Computed values

A neutral tin-on-sulfur antisite defect (SnS) (next to 1 Sn) in SrSnS3 in Pnma (40-atom cell, from the pure elements) was studied in PET-OMAD-S+D3(BJ) (machine-learned potential), where its formation enthalpy equals 3.8 eV.

Germanium-site bismuth (BiGe) (next to 1 C) in Ge3Si2C in Cm (1 in 18) was studied in PBEsol, where its cell length a equals 12.27 angstrom, its b-axis lattice constant equals 3.672 angstrom, its c-axis length equals 5.229 angstrom, its mean dopant–nearest-neighbour distance equals 2.296 angstrom and its lattice volume change on a per-atom basis equals 2.134 %.